Computed values

| compound | symmetry | system | theory | remark | enthalpy of formation [eV atom⁻¹] |
|---|---|---|---|---|---|
| Ti3MoCN | Amm2 | - | vdW-DF2 | doubtful: it includes the strain energy of another functional's geometry | -0.77 |
| TaW3S5Se3 | Cm | - | rev-vdW-DF2 | - | -0.87 |
| La2CoN3 | Immm | - | PBEsol | - | -0.99 |
| V2CoIrSi2 | P-4m2 | - | HSE06 | - | -0.62 |
| germanium carbide | R3m | - | optB88-vdW | doubtful: it includes the strain energy of another functional's geometry | 0.37 |
| IrSb | P63mc | - | PBEsol | - | 0.33 |
| Nb3CrN3 | Immm | - | r2SCAN+rVV10 | - | -1.02 |
| Mg4Hf4Cu3AgCd4 | P-43m | - | rMS-RPBEl | doubtful: it includes the strain energy of another functional's geometry | -0.05 |
| Pb2HfNbSe6 | P4/mmm | - | vdW-DF | doubtful: it includes the strain energy of another functional's geometry | -0.56 |
| Mg2TaN3 | C2/c | - | HSE06 | - | -1.22 |
| Zr3NbAl2C2 | P-3m1 | P-3m1 order with 0% unlike pairs | PBEsol | - | -0.67 |
| MgNa2SnSe4 | I-4 | - | HSE06 | - | -1.02 |
| quadruple perovskite Cs4CdBi2Cl12 | - | - | PET-OMAD-S (machine-learned potential) | - | -1.53 |
| Ni2CuSn | Amm2 | - | SevenNet-0 (machine-learned potential) | - | -0.15 |
| PtCu5In4 | P3m1 | - | WC | doubtful: it includes the strain energy of another functional's geometry | 0.19 |
| Ca2Mg2SiGe | Pmc21 | - | r2SCAN+D3(BJ) | - | -0.60 |
| ordered GeSe0.25S0.75 | P1 | - | LDA | doubtful: it includes the strain energy of another functional's geometry | -0.25 |
| RaSnCl6 | R-3 | - | revTPSS | - | -1.60 |
| Ti2CoAl5 | C2/m | - | LDA | - | -0.26 |
| VNi2 | I4/mmm | - | PBEsol | - | -0.22 |
| ordered Rb2Zn0.5Cd0.5Ge0.5Sn0.5 | Cm | Cm ordering, 50% unlike pairs | r2SCAN | - | -0.22 |
| Fe2AgS4 | Fd-3m | - | TM | not the ground state; doubtful: it includes the strain energy of another functional's geometry | -0.31 |
| Mg5Zn3 | Cmmm | - | HSE06 | doubtful: it includes the strain energy of another functional's geometry | -0.02 |
| TiHg | P4/nmm | - | PBEsol | - | -0.10 |
| NaOsOBr4 | C2/m | - | LDA | doubtful: it includes the strain energy of another functional's geometry | -1.11 |
| BaCd2Al | Cmcm | - | r2SCAN | doubtful: it includes the strain energy of another functional's geometry | -0.24 |
| TaMnIrNi | Pmmm | - | OFR2 | doubtful: it includes the strain energy of another functional's geometry | -0.39 |
| Sn4Si3 | R3m | - | LDA | doubtful: it includes the strain energy of another functional's geometry | 0.17 |
| CoRh6Ag | P4/mmm | - | PET-OMat-S (machine-learned potential) | not the ground state | 0.16 |
| La4Ga2O | I4/mmm | - | PBEsol | - | -1.10 |
| ordered FePt2Se0.5S1.5 | Cm | - | rMS-RPBEl | doubtful: it includes the strain energy of another functional's geometry | 0.01 |
| Al7P3AsSb3 | Imm2 | - | OFR2 | doubtful: it includes the strain energy of another functional's geometry | -0.12 |